We ran DFT (PBEsol) on GeSi7 (No. 160) (-1.5% [0001] uniaxial strain) and found that its avg. transverse strain ε_T is 0.281 %.
When Al2Ga3Sb5 (No. 160) (+3% [11-20] uniaxial strain) is calculated with DFT (PBE), the avg. transverse strain ε_T is -0.688 %.